At the optB88-vdW level, the (100) surface plane of Au₂ZnAl₂ (space group #59) (10.7 Å slab) shows a work function of 4.87 eV.
At the WC level, the (110) surface plane of SrNi₂In₂ (space group #12) (11.4 Å slab) shows a work function of 3.71 eV.
At the vdW-DF-C09 level, the (11-20) surface of CaCu2Al (space group R-3m) (12.6 Å film) shows a work function of 3.71 eV.
At the OFR2 level, the (101) surface plane of Sc₄WRu₅ (space group #123) (12.3 Å slab) shows a work function of 3.47 eV.